With Tersoff (force field), we obtain for Ge11Si (P3m1) (+1.5% uniaxial strain along [11-20]) an average volume per atom of 22.6 A^3/atom.
With DFT (LDA), we obtain for Ag2Cu3Se4 (P-43m) (+1.6% biaxial strain in the (001) plane) (remark: doubtful) a N(E) within ~0.2 eV of EF of 0.728 states/eV per atom.
With DFT (PBEsol), we obtain for FMgNZn (P-6m2) (-1% biaxial strain in the (0001) plane) a strain-induced change in total energy of 2.298 meV/atom and an average in-plane normal stress (+ tensile, − compressive) of -2.894 GPa.
With PET-MAD-S 1.6 (machine-learned potential), we obtain for H2ScTa (Pmmm) (remark: without LO-TO splitting) an ω_max(Γ) of 1564 1/cm.